{"compound": "MoO6Sc2", "space_group": "P42/mnm", "method": "DFT-r2SCAN", "quadrupole coupling size (Mo) [MHz]": 1.91, "highest NQR line (Mo) [MHz]": 0.555}
{"compound": "IrPtRuTa", "space_group": "Pmmm", "method": "DFT-r2SCAN", "mean Bader charge (Ta) [e]": 1.70, "mean Bader charge (Ru) [e]": -0.17, "mean Bader charge (Ir) [e]": -0.71, "mean Bader charge (Pt) [e]": -0.83}
{"compound": "ReIn2H5", "space_group": "I4mm", "method": "r2SCAN+rVV10", "mean Bader charge (Re) [e]": 0.25, "mean Bader charge (In) [e]": 0.64, "mean Bader charge (H) [e]": -0.30}
{"compound": "Pd7InGe2", "space_group": "I4/mmm", "method": "DFT-r2SCAN", "shear modulus [GPa]": 48.8, "Young's modulus [GPa]": 133, "Poisson ratio": 0.36, "density [g/cm³]": 10.3, "hydrostatic bulk modulus [GPa]": 158, "universal anisotropy index": 0.38}
{"compound": "CuCmOTe", "space_group": "P4/nmm", "method": "DFT-r2SCAN", "formation energy [eV per atom]": -1.91}
{"compound": "Hf4N", "space_group": "Pm-3m", "method": "DFT-r2SCAN", "absorption of a small sphere in water (400 to 700 nm) [μm²/μm³]": 15, "absorption of a small sphere in water (700 to 1350 nm) [μm²/μm³]": 5.6}
{"compound": "Ca3Cu9Ga2", "space_group": "Immm", "method": "DFT-r2SCAN", "theoretical band gap [eV]": 0.00}
{"compound": "CoNi4Zn3", "space_group": "P4/mmm", "method": "DFT-r2SCAN", "plasma frequency [eV]": 4.53, "rms Fermi velocity [×10⁵ m/s]": 4.44, "resistivity times mean free path [×10⁻¹⁶ Ω m²]": 11.6, "lowest plasma frequency [eV]": 3.62, "highest plasma frequency [eV]": 4.93, "resistivity times mean free path along best axis [×10⁻¹⁶ Ω m²]": 9.50}